At the B3LYP-D4/C-PCM level, the fourth intermediate in the aqueous cleavage of the Si-O bond of Si(OSiH3)F2-OSiH3 (a cluster model of SiO2) by water (helped by NH4⁺) (3 further explicit waters, etchant at 1 mol/L, associative path; at this point: adduct) shows a Si–O(leaving group) distance of 1.923 Å. At the PBE0-D3(BJ)//ωB97X-D3(BJ) level, the product complex of the gas-phase abstraction WBr5 + SiH3 → WBr4 + SiH3Br (triplet) (remark: not checked against measurements; strong spin-orbit coupling is left out) shows a ΔH(298 K) relative to separated reactants of -218.4 kJ mol⁻¹. According to DD-r2SCAN, Li on Zn's site next to Sn on In's site in InGaZnO4 in P2/m (with its cations ordered, in its lowest form at each charge) (remark: not checked against measurements) has a lowest eigenvalue of the elastic dipole tensor in charge state 0 (positive for lattice expansion) of -5.7 eV, a P2 (q = 0), elastic dipole tensor eigenvalue with P1 ≤ P2 ≤ P3 (positive for expansion) of -5.2 eV and a maximum eigenvalue of the elastic dipole tensor Pij for q = 0 (positive = expansive) of -4.4 eV. At the ωB97M-V//ωB97X-D3(BJ) level, the gas-phase ion-pair formation e⁻ + PdCp → Pd⁺ + Cp⁻ + e⁻ (remark: not checked against measurements; a structure keeps a stray imaginary mode) shows a thermochemical onset at 0 K of 8.22 eV. According to PBE0-D3(BJ)/SMD//B3LYP-D4, the aqueous cleavage of the Sn-N bond of Sn(OH)3-NHSn(OH)3 (a cluster model of the oxidised surface of a nitride of Sn) by water (3 further explicit waters, in pure water, hydrolysis) (remark: this method missed its lab check; the change with temperature is unreliable; the metal has fewer neighbors than in many solids, so may react far more easily than its film; the metal may hold too few waters; ωB97M-V's barriers on metals are below measured ones; forms with a further bridge, which can be much lower, were left out) has a decadic logarithm of the Eyring–Polanyi rate per bond in s⁻¹ at 80 °C in neat water of 5.3 and a decadic logarithm of the Eyring–Polanyi rate per bond in s⁻¹ at 160 °C in neat water of 6.8. According to r2SCAN+rVV10//rev-vdW-DF2, OSiO* -> SiO* + O* on RhSi(011) with the MnP structure, Si-terminated, in the b < a < c setting (remark: not checked against measurements) has a ΔrE for separately adsorbed species of 1.44 eV. According to ωB97M-V//ωB97X-D3(BJ), the gas-phase dissociation Ru(C4H6)⁻ → Ru⁻ + 1,3-C4H6 (ligand: butadiene) (remark: not checked against measurements; an atom's spin-orbit lowering may be too small) has a dissociation energy (T = 0 K) of 1.61 eV. According to ωB97M(2)//PBE0-D3(BJ), the gas-phase reaction Al(CH2CHCH2)(C2H5)2 → Al(C2H5)2 + CH2CHCH2 (remark: not checked against measurements) has a molar enthalpy of reaction at 298 K of 294.6 kJ mol⁻¹. At the r2SCAN+rVV10 level, the band of the Ga-O stretch of OH2 bonded to Ga (mixed with the torsion of OH bonded to Ga; 3 modes per cell) on (0001) surface of GaN with three quarters of the outermost gallium atoms bonded to OH and the remainder to H2O (1.0 nm² cell) (remark: the slab has an unscreened polarization field) shows a lowest harmonic normal-mode frequency within the band of 473 1/cm and a harmonic frequency ω of the band's highest-frequency mode of 489 1/cm. At the PBEsol ΔSCF on r2SCAN+rVV10 geometries level, a C atom (bonded to 3 F, and to Al of the surface) of intact adsorbed CF3 on NiAl(110) (clean surface) (coverage 1.08 per nm²) (remark: not checked against measurements; at best metastable, as a reacted form is lower) shows a work-function-corrected C 1s binding energy shift vs. C with 4 bonded H neighbours in CH4 vapour (Φ of the adsorbate-free surface added) of 2.99 eV. According to r2SCAN on r2SCAN+rVV10 geometries, a surface Si atom (bonded to H and 3 Si; 0.2 Å below the adsorbate-free surface's top heavy atom) beside reacted SiH4 (split into SiH3 (on Si) and H (on Si)) on bare Si(100) in the p(2×2) buckled-dimer reconstruction (coverage 0.85 per nm²) (remark: other products may be lower) has a Bader atomic charge q(Si) in the electronic ground state of 0.64 e and a Q_Bader of Si (final state, incl. core-hole charge) of -0.65 e. At the rev-vdW-DF2//r2SCAN+rVV10 level, the reaction Ge-H* + BCl3 → Ge-BCl2* + HCl (ligand exchange on a hydrogen-ended surface) on Ge(100)-(2×1), with one H on each dimer atom (1.28 nm² cell) (remark: not checked against measurements) shows an Ea (relative to the adsorbed state) of 1.30 eV, an apparent barrier referenced to separated reactants of 1.01 eV, a reverse activation energy from the adsorbed products of 0.71 eV and a max(Ej − Ei) over all states i and later states j of the reaction path, including the desorbed state of 1.30 eV. According to ωB97M-V/SMD//B3LYP-D4, OH⁻ attack on a SiHF2-GeH3 cluster representing SiGe with Si–Ge bond rupture in aqueous medium (3 further explicit waters, etchant at 1 mol/L, an alternative to the lowest path found, associative path) (remark: this method missed its lab check; rough, as a constrained structure stands in for a saddle; ωB97M-V's barriers for Ge and SiGe are far above those from measured etch rates) has a largest free energy barrier at 25 °C measured from the reactants or any preceding minimum of 41.3 kJ mol⁻¹. At the r2SCAN+rVV10 level, hydroxylated monoclinic HfO2(-111) with 2.3 terminal and 2.3 bridging OH per nm², after adsorption of 3.1 HF per nm² (1.31 nm² cell) (remark: from a provisional projection) shows an ICOHP(H-O), mean for added H bonded to 1 O of -8.98 eV and an average H–O ICOBI of added H atoms coordinated to 1 O of 0.71. According to PBE0-D3(BJ)//ωB97X-D3(BJ), the ionizing electron–AlH3(C2H4) collision producing AlH3 + C2H4⁺ + 2e in the gas phase (remark: not checked against measurements) has a thermochemical onset at 0 K of 10.71 eV. At the HSE level, the complex formed by a Ge atom occupying a Si lattice site and an O interstitial in α-quartz SiO2 in P3_221 (charge -1, spin 1/2, about C1 symmetry, nucleus: O with 2 Si at 1.59 to 1.62 Å, 4.49 Å from the atom with the most spin) shows a spin-up minus spin-down p occupation in the atom's PAW sphere of 0.010 electrons. At the transition-state theory with Eckart tunneling on r2SCAN-D4//ωB97X-D3(BJ) level, the gas-phase reaction RhCl3 + N2H4 → Rh(NH2NH)Cl2 + HCl (remark: the same calculation in ωB97M-V missed its lab check on rates; in ωB97M-V at 300 °C it's limited by collisions, so only an upper bound; a ground state's spin is unsure; overstated, as the saddle lies below the reactants) shows a log10 of the high-pressure-limit rate constant (cm³ molecule⁻¹ s⁻¹) at 100 °C of -9.4, a log10 of the high-pressure-limit rate constant (cm³ molecule⁻¹ s⁻¹) at 200 °C of -9.3, a log10 of the high-pressure-limit rate constant (cm³ molecule⁻¹ s⁻¹) at 300 °C of -9.3 and a log10 of the high-pressure-limit rate constant (cm³ molecule⁻¹ s⁻¹) at 400 °C of -9.2. According to rev-vdW-DF2, BC adsorbed on Rh(111) has a minimum adsorbate–surface B–Rh distance of 2.00 Å, a minimum adsorbate–surface C–Rh distance of 1.93 Å and a length of the B–C bond in the adsorbed state of 1.53 Å. According to rev-vdW-DF2 on r2SCAN+rVV10 geometries, isolated Li atom on defective free-standing ML 1T-SnS2 (one V_S, upper S sublayer) (remark: not checked against measurements) has an out-of-plane diffusion barrier across the sheet from the top side, from the landing site of 1.23 eV and a penetration barrier from below, relative to the landing site of 1.87 eV. According to PBEsol on r2SCAN geometries, slip by [100] on (010) in NbAs in I41md (between atomic planes 1.73 Å apart) (remark: not checked against measurements) has an unstable stacking-fault energy, relaxed only along the normal of 2452 mJ/m². At the GGA-PBEsol level, the band of the Si-O stretch of OH bonded to Si (mixed with the motion of the slab's own bonds; 2 modes per cell) at the reacting site before the step O-H* + SiMe3(NMe2) → O-SiMe3* + HNMe2 on OH-functionalized 4H-SiC(0001) with one group per top-layer Si atom (1.0 nm² cell) (remark: not checked against measurements; an idealized termination) shows an integrated IR absorption intensity per cell, polarised along the surface normal of 58 km/mol. At the PBE0-D3(BJ)//ωB97X-D3(BJ) level, gaseous HfCpF (name: (cyclopentadienyl)fluorohafnium) (remark: not checked against measurements; not a one-electron transition, so may not be a spectrum's first strong band) shows a vertical ionization energy of 6.93 eV. At the r²SCAN level, a Ga atom (neighbours O at 1.89, 1.91, 1.93 and 2.05 Å; nearest metal Ga at 2.86 Å; 1.9 Å from the defect) with the most spin in its sphere at an O vacancy holding one H (charge 0; as H on metal; the missing O was bonded to 3 In and 1 Zn; nearest metals In at 1.9 Å, Ga at 1.9 Å, In at 2.5 Å, In at 3.0 Å and Zn at 3.0 Å) in amorphous In-Ga-Zn oxide (In:Ga:Zn = 4:1:1) (remark: not checked against measurements; a learned potential made the glass; the structure isn't a minimum in HSE06; it may ionize in a larger cell; this method's Ga and In couplings were 30 to 70% too small in two measured radicals; the isotropic part lacks core polarization; this form is never the stable one in HSE06) shows a ⁶⁹Ga isotropic hyperfine coupling constant of 1143 MHz, a smallest-magnitude principal value of the ⁶⁹Ga hyperfine tensor of 1091 MHz, a ⁶⁹Ga hyperfine tensor eigenvalue of second-largest magnitude of 1091 MHz and a gallium-69 principal hyperfine parameter A of largest magnitude of 1247 MHz. At the PBE0-D3(BJ)/SMD//B3LYP-D4 with no outer waters level, the stepwise complex formation reaction [Ni(H2O)6]²⁺ + Cl⁻ ⇌ [NiCl(H2O)5]⁺ + H2O in aqueous medium (remark: the same calculation in ωB97M-V/SMD missed its lab check; the method's mean absolute error on like measurements is 8.8 log units) shows a log10 K_assoc at T = 25 °C of 9.4. At the ωB97M-V//ωB97X-D3(BJ) level, the gas-phase dissociative ionization e⁻ + SiH(NMe2)2 → Si(NMe2)2 + H⁺ + 2 e⁻ (remark: not checked against measurements) shows a thermochemical onset at 0 K of 15.19 eV. At the rev-vdW-DF2 on r2SCAN+rVV10 geometries level, the reaction Si-N + NH3 → Si-NH2 + H-N of one molecule with one Si-N bond in hydrogenated amorphous silicon carbonitride (SiCN:H) with 39% H (modelled as Si36N22C28H54) (at one 1.77 Å bond picked as typical, with the attacked Si bonded to 1 N and 3 C, and the leaving N to 3 Si at angles of 113° and 119° to the bond) (remark: not checked against measurements; the glass is a bond-switching model) shows a ΔE(free molecule + empty glass → pre-reaction complex) of -0.41 eV. At the r2SCAN+rVV10 level, P42/nmc-phase ZrO2 whose cation sites are 6.25% Gd and whose O sites are 1.56% vacant, the vacancies compensating the dopant (clamped to the polar phase's (111) plane at -1% biaxial strain, in its own lowest orientation, one quasi-random Zr30Gd2O63 cell) shows a Gd effective coordination number of 7.8, an average length of bonds to Gd of 2.339 Å, a Zr effective coordination number of 6.8, an average length of bonds to Zr of 2.156 Å, an O effective coordination number of 3.4 and an average length of bonds to O of 2.165 Å. At the a collision-limit estimate on ωB97M(2)//PBE0-D3(BJ) level, the gas-phase reaction Bi(OMe)3 → Bi(OMe)2 + OMe (remark: not checked against measurements) shows a log10(k∞,max/s⁻¹) at 200 °C of -11.2, a log10(k∞,max/s⁻¹) at 300 °C of -5.9 and a log10(k∞,max/s⁻¹) at 400 °C of -2.2. At the rev-vdW-DF2//r2SCAN+rVV10 level, the reaction MgCl2* + NH3(g) → MgCl2(NH3)* at a top Mg atom (originally bonded to 5 O) on MgO(100) at zero adsorbate coverage (1.41 nm² cell) (remark: not checked against measurements; a state may be metastable) shows a reaction energy of the ligand's uptake of -0.74 eV. According to r2SCAN+rVV10, a freestanding (111)-oriented monoclinic Hf0.5Zr0.5O2 (P21/c) thin film with a thickness of 5 cation layers (Hf and Zr in alternate planes, with 1 × (O replaced by 2 Cl) on each face per 49 Å² cell) (remark: not checked against measurements) has a layer-resolved ECoN averaged over both slab faces, cation layer 1 from the surface of 5.95, a layer-resolved ECoN averaged over both slab faces, cation layer 2 from the surface of 6.7 and a layer-resolved ECoN averaged over both slab faces, cation layer 3 from the surface of 6.7. According to r2SCAN-D4//PBE0-D3(BJ), the gas-phase reaction AlBr3(OMe2) → AlBr3 + Me2O (remark: this method missed its lab check) has a BDE at 298 K of 126.0 kJ mol⁻¹. At the r²SCAN level, interstitial N at the coincidence interface of Si-terminated CoSi2(111) with Ta-terminated WC-type TaN(0001) (one solute atom per 0.86 nm², matched at 7:12 surface cells, rotated by 10.9°, TaN strained by -2.2% and -2.2%) (remark: not checked against measurements; an idealized interface, with no sites tried inside the TaN; the conductor would break within itself first) shows a surface segregation energy of an interstitial solute from bulk CoSi2 onto the CoSi2 fracture surface (< 0 when bound) of -1.20 eV.